{"compound": "HfIr4Al3", "space_group": "P4/mmm, #123", "method": "DFT-LDA", "formation energy per atom [eV per atom]": -0.95}
{"compound": "PbGe2Si2", "space_group": "Imm2, #44", "method": "DFT (PBEsol)", "remark": "without LO-TO splitting", "highest-frequency Γ mode without LO–TO splitting [1/cm]": 428}
{"compound": "PdCu2", "space_group": "C2/m", "system": "+2.4% uniaxial strain along [100]", "method": "MEAM (force field)", "remark": "without LO-TO splitting", "highest-frequency Γ mode without LO–TO splitting [1/cm]": 204}
{"compound": "ZrNi4Ag", "space_group": "F-43m, #216", "system": "-1.2% biaxial strain in the (001) plane", "method": "MVS", "calculated band gap [eV]": 0.00}
{"compound": "ordered Sn0.875Si0.125", "space_group": "I-42m, #121", "method": "r2SCAN meta-GGA", "formation energy per atom [eV per atom]": 0.22}
{"compound": "V4W", "space_group": "R-3m, #166", "method": "DFT (PBEsol)", "elastic constant C33 [GPa]": 280.0, "elastic constant C44 [GPa]": 69.56, "Hill-averaged Poisson ratio": 0.388, "longitudinal wave speed cL in a polycrystal [km/s]": 5.515, "vt (polycrystal) [km/s]": 2.364, "ΘD (elastic) [K]": 334.1}
{"compound": "YScIn2N4", "space_group": "P4mm", "system": "+1% biaxial strain in the (001) plane", "method": "SevenNet-l3i5+D3(BJ) (machine-learned potential)", "volume [A^3/atom]": 13.1}
{"compound": "ordered YZrIr2Al0.5Ga0.5", "space_group": "C222, #21", "method": "HSE06 hybrid DFT", "calculated band gap [eV]": 0.00}
{"compound": "SrCuIn", "space_group": "C2/m, #12", "method": "r2SCAN meta-GGA", "volume [A^3/atom]": 25.6}
{"compound": "ordered Ga0.25Al0.75As", "space_group": "P3m1, #156", "method": "HSE06 hybrid DFT", "formation energy per atom [eV per atom]": -0.58}
{"compound": "Ca2CdSnN", "space_group": "P4/mmm, #123", "method": "r²SCAN+D3(BJ)", "DOS near EF (about ±0.2 eV) [states/eV per atom]": 0.533}
{"compound": "LiScNiSn", "space_group": "F-43m, #216", "method": "rVV10", "bulk modulus [GPa]": 90}
{"compound": "ordered Cd0.375Hg0.25Zn0.375S", "space_group": "P3m1, #156", "system": "-3% biaxial strain in the (0001) plane, other dimensions held", "method": "Stillinger-Weber (force field)", "remark": "without LO-TO splitting", "highest-frequency Γ mode without LO–TO splitting [1/cm]": 475}
{"compound": "Sn2Pb3S3Se2", "space_group": "R-3m, #166", "method": "PET-MAD-S 1.6 (machine-learned potential)", "volume [A^3/atom]": 27.1}
{"compound": "MnAu2Ga", "space_group": "Fm-3m, #225", "system": "+2.4% uniaxial strain along [110]", "method": "HISS", "remark": "doubtful: the k-mesh, or the interpolation on it, may be too coarse", "strain energy Es [meV atom⁻¹]": -0.257, "uniaxial stress (tension positive) [GPa]": 0.574}
{"compound": "RuNi8", "space_group": "I4/mmm, #139", "method": "HLE17", "DOS near EF (about ±0.2 eV) [states/eV per atom]": 1.006, "spin polarization near EF [%]": -76.41, "largest local magnetic moment (spin contribution) [Bohr magnetons]": 1.926}
{"compound": "MgIr2Ga", "space_group": "P4/mmm, #123", "system": "-0.75% biaxial strain in the (100) plane", "method": "r²SCAN+rVV10", "DOS near EF (about ±0.2 eV) [states/eV per atom]": 0.244, "average electron speed at the Fermi level [10⁵ m/s]": 9.730, "strain energy Es [meV atom⁻¹]": 2.076, "mean in-plane stress (negative in compression) [GPa]": -3.183}
{"compound": "ZrTiTa4Mo6", "space_group": "C2/m", "system": "at 2.5 GPa", "method": "EAM (force field)", "lowest zone-centre optic mode frequency (negative when imaginary) [1/cm]": 82.82}
{"compound": "Cs3KRb2Au3Cl3", "space_group": "Cm", "method": "r²SCAN+D4", "electron band mass [m0]": 0.45}
{"compound": "Sc2S3", "space_group": "P2_1/m, #11", "expt.": "Sc2S3 (Fddd): formation enthalpy -2.4284 eV/atom (298 K)", "method": "r²SCAN+D3(BJ)-ATM", "formation energy per atom [eV per atom]": -2.25}
{"compound": "ordered Ba0.5Sr0.5SO4", "space_group": "R-3, #148", "system": "at 10 GPa", "method": "PBEsol0+SOC", "remark": "without LO-TO splitting", "highest-frequency Γ mode without LO–TO splitting [1/cm]": 1233}
{"compound": "Zr2Ta2Cu", "space_group": "I4/mmm, #139", "method": "DFT (PBEsol)", "bulk modulus [GPa]": 141}
{"compound": "ZnIn4P4S", "space_group": "R3m, #160", "method": "DFT-LDA", "remark": "doubtful: it includes the strain energy of another functional's geometry", "formation energy per atom [eV per atom]": -0.31}
{"compound": "Ti5Si", "space_group": "Cmmm, #65", "method": "r2SCAN meta-GGA", "volume [A^3/atom]": 16.1}